Computed values

Within PBE, HgCr2S4 [Fd-3m] is found to have a net magnetic moment μ of 0.86 μ_B/atom. Experimentally, it has a saturation moment per atom of 0.764 μB (spinel).